DFT results

Mn3FeSb4 (P2/m, No. 10) was studied in PBE, where its average distance from the Sb site to its 8 nearest neighbors equals 2.919 Å.

BiSbTe4 (C2/m) was studied in r2SCAN, where its average distance from the Sb site to its 8 nearest neighbors equals 3.368 Å.

Au3In2Sb (C2/m, No. 12) was studied in PBE, where its average distance from the Sb site to its 8 nearest neighbors equals 2.995 Å.